Task: estimate the PBEsol ΔSCF on r²SCAN geometries result for rhenium replacing molybdenum neighboring selenium replacing sulfur in molybdenite (MoS2) (space group P6_3/mmc, no. 194) (2H polytype, at the measured lattice, charge -1, atom: Mo with 5 S at 2.38 to 2.44 Å and 1 Se at 2.56 Å, 2.6 Å from the defect) (remark: such values missed their lab check, which had only other elements).
Answer: Mo 3d binding energy shift with respect to the pristine bulk -0.75 eV